Calculated properties

Ta4MoSSe9 (Cm), As substituting for Se (site 9 of 9), 1 in 27 by HSE06+D3(BJ) => D(E) averaged from about 0.4 eV below to about 0.4 eV above E_F 0.495 states/eV per atom
Hf2Cr3Ir (P63/mmc) by r²SCAN => D(E) averaged from about 0.4 eV below to about 0.4 eV above E_F 0.879 states/eV per atom
NbRh5Zr6 (C2/m, #12), Sc on the Zr site (next to 2 Nb and 6 Rh), substitution level 1/12 by GGA-PBEsol => D(E) averaged from about 0.4 eV below to about 0.4 eV above E_F 0.734 states/eV per atom
As2BiS3Y6 (P-1, #2), neutral As-on-S antisite defect (site 1 of 2), 36-atom supercell by r²SCAN => D(E) averaged from about 0.4 eV below to about 0.4 eV above E_F 0.308 states/eV per atom
RuIr2Co (I-4m2), Ag substituting for Ir (site 1 of 2), 1 in 16 by BLYP => D(E) averaged from about 0.4 eV below to about 0.4 eV above E_F 1.274 states/eV per atom, total magnetization of the cell 0.028 Bohr magnetons
Mn2Mo5Ru4Ta (I4mm, #107) by r²SCAN+rVV10 => D(E) averaged from about 0.4 eV below to about 0.4 eV above E_F 1.067 states/eV per atom
Ir3Ni5 (Cmmm, #65) by r²SCAN+rVV10 => D(E) averaged from about 0.4 eV below to about 0.4 eV above E_F 1.386 states/eV per atom
Co3Si (P63/mmc, #194), Rh on the Co site, substitution level 1/18 by GGA-PBEsol => D(E) averaged from about 0.4 eV below to about 0.4 eV above E_F 1.334 states/eV per atom
CrV3 (P4/mmm, #123), Ti on the vanadium site (14-fold site), substitution level 1/24 by HSE => D(E) averaged from about 0.4 eV below to about 0.4 eV above E_F 1.003 states/eV per atom
Ag3SiTe4 (Pmn21) by SOGGA => D(E) averaged from about 0.4 eV below to about 0.4 eV above E_F 0.524 states/eV per atom
Fe3Mg2P (R-3m, #166), Ru on the Fe site, substitution level 1/12 by HSE (remark: not the ground state) => D(E) averaged from about 0.4 eV below to about 0.4 eV above E_F 0.323 states/eV per atom, spin polarization near the Fermi level -12.03 %, total magnetization of the cell 29.75 Bohr magnetons, highest spin magnetic moment among all atomic sites 3.007 Bohr magnetons
Al3Pt5 (Pbam, #55) by HSE => D(E) averaged from about 0.4 eV below to about 0.4 eV above E_F 0.232 states/eV per atom
AlNb6Pt (Pm-3, #200), neutral Pt-on-Nb antisite defect, 32-atom supercell by BLYP => D(E) averaged from about 0.4 eV below to about 0.4 eV above E_F 1.068 states/eV per atom
Ge3La2Se5Y6 (R-3m, #166) by GGA-PBEsol => D(E) averaged from about 0.4 eV below to about 0.4 eV above E_F 0.306 states/eV per atom, excess enthalpy over a mechanical mixture of R-3m La8Ge3Se5 and R-3m Y8Ge3Se5 41.67 meV per atom
GdNi2 (Fd-3m), Lu substituting for Gd, 1 in 8 by HSE => D(E) averaged from about 0.4 eV below to about 0.4 eV above E_F 0.448 states/eV per atom, spin polarization near the Fermi level 43.70 %, total magnetization of the cell 48.9 Bohr magnetons, highest spin magnetic moment among all atomic sites 7.434 Bohr magnetons
Fe2PtNi (I4/mmm), Ru substituting for Fe, 1 in 16 by r²SCAN => D(E) averaged from about 0.4 eV below to about 0.4 eV above E_F 0.603 states/eV per atom, spin polarization near the Fermi level -46.05 %, highest spin magnetic moment among all atomic sites 3.182 Bohr magnetons